DFT results

Q: What does MACE-MPA-0 (machine-learned potential) give for HfZr2GeS8 (C222)?
A: The cell volume per atom is 24.4 Å3/atom.

Task: estimate the DD-RSH-CAM result for ordered Sr0.5Ca0.5F2 (No. 123) (under biaxial strain of -1% in the (001) plane).
Answer: theoretical VBM–CBM gap 13.18 eV